Calculated properties

2-QL Al<sub>2</sub>Te<sub>3</sub> film (α-In<sub>2</sub>Se<sub>3</sub> prototype) with AcBbA–BcCaB stacking and a tetrahedral–tetrahedral interface, site order: bottom to top, uppercase = anion; optB86b-vdW (remark: not checked against measurements; sensitive to the choice of valence shells); interlayer separation measured between the facing planes of atoms 3.480 angstrom
bilayer of boron phosphide on MoSSe (Se-Mo-S from the bottom) in AbA Bc stacking, bottom-up stacking notation, uppercase anions, strained into a commensurate 1×1 cell; LDA (remark: not checked against measurements); interlayer separation measured between the facing planes of atoms 3.164 angstrom; electrostatic potential of the top vacuum region relative to the bottom one -466.7 mV; interlayer shear mode frequency in the rigid-layer approximation 30.2 cm-1; interlayer breathing mode frequency in the rigid-layer approximation 59.7 cm-1
AbC AbC stacking configuration of the parallel MgCl<sub>2</sub>-on-ZrS<sub>2</sub> bilayer, bottom-up stacking notation, uppercase anions, strained into a commensurate 1×1 cell; rev-vdW-DF2 (remark: not checked against measurements); interlayer separation measured between the facing planes of atoms 3.032 angstrom; electrostatic potential of the top vacuum region relative to the bottom one 107.5 mV; interlayer shear mode frequency in the rigid-layer approximation 20.6 cm-1; interlayer breathing mode frequency in the rigid-layer approximation 41.9 cm-1
single-layer HfS<sub>2</sub> capped with an oppositely oriented MgCl<sub>2</sub> monolayer in the AbC AcB arrangement, bottom-up stacking notation, uppercase anions, strained into a commensurate 1×1 cell; rev-vdW-DF2 (remark: not checked against measurements); interlayer separation measured between the facing planes of atoms 3.062 angstrom; electrostatic potential of the top vacuum region relative to the bottom one 92.0 mV; interlayer shear mode frequency in the rigid-layer approximation 18.4 cm-1; interlayer breathing mode frequency in the rigid-layer approximation 38.7 cm-1
a bilayer of α-In2Se3-type Al2Se3 (fourfold side down) on α-In2Se3-type Al2Se3 (fourfold side up) in AcBbA BcCaB stacking, sites lettered from the bottom, anions in capitals; r2SCAN+rVV10 (remark: not checked against measurements); interlayer separation measured between the facing planes of atoms 3.366 angstrom; electrostatic potential of the top vacuum region relative to the bottom one 7.7 mV; interlayer shear mode frequency in the rigid-layer approximation 12.9 cm-1; interlayer breathing mode frequency in the rigid-layer approximation 25.6 cm-1; ΔV (electrostatic potential averaged over atomic sites, top layer − bottom layer) 5.3 mV; sheet density of electrons donated by the lower layer to the upper layer 0.05 ×10¹² cm⁻²
a bilayer of BiTeCl (Cl-Bi-Te from the bottom) on BiTeCl (Te-Bi-Cl from the bottom) in AbC AbC stacking, sites lettered from the bottom, anions in capitals; r2SCAN+rVV10 (remark: not checked against measurements); interlayer separation measured between the facing planes of atoms 2.719 angstrom; interlayer shear mode frequency in the rigid-layer approximation 14.0 cm-1; interlayer breathing mode frequency in the rigid-layer approximation 22.4 cm-1
AbC AcB antiparallel stacking of bilayer CdI<sub>2</sub>-type ZnBr<sub>2</sub>, site order: bottom to top, uppercase = anion; r2SCAN+rVV10; interlayer separation measured between the facing planes of atoms 3.294 angstrom; interlayer breathing mode frequency in the rigid-layer approximation 28.0 cm-1
bilayer of H-WSTe (S-W-Te from the bottom) on H-WSTe (Te-W-S from the bottom) in AbA BcB stacking, site order: bottom to top, uppercase = anion; rev-vdW-DF2 (remark: not checked against measurements; sensitive to the choice of valence shells); interlayer separation measured between the facing planes of atoms 2.948 angstrom
bilayer of GaSe-type In2SeTe (Se-In-In-Te from the bottom) in AbbA BaaB stacking, site order: bottom to top, uppercase = anion; rev-vdW-DF2 (remark: not checked against measurements; sensitive to the choice of valence shells); interlayer separation measured between the facing planes of atoms 3.185 angstrom
ZrSe<sub>2</sub>-supported SnSSe layer (Se-Sn-S bottom to top) in AbC AbC registry, bottom-up stacking notation, uppercase anions, strained into a commensurate 1×1 cell; r2SCAN+rVV10 (remark: not checked against measurements); interlayer separation measured between the facing planes of atoms 3.111 angstrom; electrostatic potential of the top vacuum region relative to the bottom one -284.8 mV; interlayer shear mode frequency in the rigid-layer approximation 16.3 cm-1; interlayer breathing mode frequency in the rigid-layer approximation 30.4 cm-1; sheet density of electrons donated by the lower layer to the upper layer 0.22 ×10¹² cm⁻²
a bilayer of WSSe (S-W-Se from the bottom) on WSSe (Se-W-S from the bottom) in AbA BcB stacking, under a vertical pressure of 4 GPa, sites lettered from the bottom, anions in capitals; LDA (remark: not checked against measurements); interlayer separation measured between the facing planes of atoms 2.598 angstrom; electrostatic potential of the top vacuum region relative to the bottom one -153.7 mV; interlayer shear mode frequency in the rigid-layer approximation 27.6 cm-1; interlayer breathing mode frequency in the rigid-layer approximation 46.3 cm-1; energy spacing between the highest and second-highest valence bands at K 172 meV; ΔV (electrostatic potential averaged over atomic sites, top layer − bottom layer) -152.4 mV
a bilayer of GaSe-type GaInS2 (S-Ga-In-S from the bottom) on GaSe-type GaInS2 (S-In-Ga-S from the bottom) in AbbA BaaB stacking, sites lettered from the bottom, anions in capitals; optB86b-vdW (remark: not checked against measurements); interlayer separation measured between the facing planes of atoms 3.104 angstrom; interlayer shear mode frequency in the rigid-layer approximation 14.9 cm-1; interlayer breathing mode frequency in the rigid-layer approximation 29.0 cm-1
Janus MoSSe homobilayer with atomic sequence Se-Mo-S-S-Mo-Se and stacking sequence AbA BcB from bottom to top, out-of-plane pressure of 1 GPa, stacking labeled bottom to top, anions in uppercase; LDA (remark: not checked against measurements); interlayer separation measured between the facing planes of atoms 2.743 angstrom; electrostatic potential of the top vacuum region relative to the bottom one -118.7 mV; interlayer shear mode frequency in the rigid-layer approximation 26.7 cm-1; interlayer breathing mode frequency in the rigid-layer approximation 41.8 cm-1; energy spacing between the highest and second-highest valence bands at K 125 meV; ΔV (electrostatic potential averaged over atomic sites, top layer − bottom layer) -115.5 mV
2-QL Ga<sub>2</sub>Te<sub>3</sub> film (α-In<sub>2</sub>Se<sub>3</sub> prototype) with AcBbA–BcCaB stacking and a tetrahedral–tetrahedral interface, site order: bottom to top, uppercase = anion; LDA (remark: not checked against measurements; rough, as the gap is nearly or fully closed; a layer's own planes slip at some shifts, so it may keep its form only by symmetry); interlayer separation measured between the facing planes of atoms 3.256 angstrom; electrostatic potential of the top vacuum region relative to the bottom one 5.7 mV; interlayer shear mode frequency in the rigid-layer approximation 12.5 cm-1; interlayer breathing mode frequency in the rigid-layer approximation 20.0 cm-1; ΔV (electrostatic potential averaged over atomic sites, top layer − bottom layer) -4.8 mV